We ran PBEsol on AlMnSi (Pnma) and found that its a-axis lattice constant is 6.024 Å, its lattice parameter b is 3.024 Å, its unit-cell edge length c is 7.812 Å, its theoretical density is 5.134 g/cm³, its ⟨dNN⟩ is 2.435 Å and its smallest interatomic separation is 2.423 Å. We ran r2SCAN on Ru on the Ni site in delta-Al3Ni2 (1 in 12) and found that its a-axis lattice constant is 4.018 Å, its unit-cell edge length c is 4.905 Å, its average of the 11 shortest interatomic distances from the doping site is 2.568 Å and its ΔV_atom/V_atom is 1.506 %. When C substituting for P (next to 2 Al and 2 B) in GaAl3B2P6 (C2) (1 in 18) is calculated with r2SCAN, the a-axis lattice constant is 5.040 Å, the lattice parameter b is 15.94 Å, the unit-cell edge length c is 5.046 Å, the average of the 4 shortest interatomic distances from the doping site is 1.848 Å and the ΔV_atom/V_atom is -2.752 %. When vanadium on the Ta site in PtS6SnTa (P1) (1 in 4) is calculated with r²SCAN+rVV10, the a-axis lattice constant is 3.555 Å, the lattice parameter b is 5.773 Å and the unit-cell edge length c is 9.350 Å. We ran r2SCAN on Al on the Pt site (site 1 of 3) in Pt4Zr3 (R-3) (1 in 16) and found that its a-axis lattice constant is 12.70 Å, its unit-cell edge length c is 5.489 Å, its average of the 8 shortest interatomic distances from the doping site is 2.819 Å and its ΔV_atom/V_atom is 0.317 %. When a (100)-oriented film of Fe4Ge2Y (about 7 Å thick) is calculated with PBEsol, the a-axis lattice constant is 3.741 Å, the lattice parameter b is 7.130 Å, the ⟨dNN⟩ is 2.365 Å and the thickness d from the bottommost to the topmost atom is 6.873 Å. When TiTaGe (P-62m) is calculated with r2SCAN, the a-axis lattice constant is 6.868 Å, the unit-cell edge length c is 3.588 Å, the theoretical density is 10.24 g/cm³, the ⟨dNN⟩ is 2.604 Å and the Ti–neighbour distance averaged over the 12 closest atoms is 2.861 Å. We ran r2SCAN on C on the N site (next to 3 Hf and 3 Mo) in HfMoN3Zr (P63mc) (1 in 24) and found that its a-axis lattice constant is 3.053 Å, its unit-cell edge length c is 16.61 Å, its average of the 6 shortest interatomic distances from the doping site is 2.236 Å and its ΔV_atom/V_atom is 0.113 %. When Zr on the Hf site (next to 1 C and 5 N) in CHf2N4Ti3 (I4mm) (10% Zr) is calculated with r2SCAN, the a-axis lattice constant is 3.103 Å, the unit-cell edge length c is 22.02 Å, the average of the 6 shortest interatomic distances from the doping site is 2.254 Å and the ΔV_atom/V_atom is 0.188 %. We ran r2SCAN on Zn on the Pt site in Al2CuPtRu2 (P4/mmm) (1 in 4) and found that its a-axis lattice constant is 3.047 Å, its unit-cell edge length c is 8.694 Å, its average of the 14 shortest interatomic distances from the doping site is 2.829 Å and its ΔV_atom/V_atom is 0.606 %. We ran HSE06 on indium arsenide (P42/mnm) and found that its a-axis lattice constant is 7.457 Å, its unit-cell edge length c is 4.323 Å, its theoretical density is 5.243 g/cm³, its ⟨dNN⟩ is 2.627 Å and its smallest interatomic separation is 2.627 Å. Measurements on InAs (F-43m) find a density of 5.66 g/cm³ (300 K). When Ta on the Zr site in GaNi2SbZr2 (Fdd2) (1 in 8) is calculated with r2SCAN, the a-axis lattice constant is 8.463 Å, the lattice parameter b is 8.458 Å, the unit-cell edge length c is 11.94 Å, the average of the 10 shortest interatomic distances from the doping site is 2.789 Å and the ΔV_atom/V_atom is -1.090 %.